Compound; Space group; Theory; Electron effective mass [m_0]
Na6SO5; P3; GGA-PBEsol; 0.60